Simulation summary

MgAl2S2Se2 (R-3m)
functional: SCAN
remark: doubtful: it includes the strain energy of another functional's geometry
formation energy: -1.28 eV/atom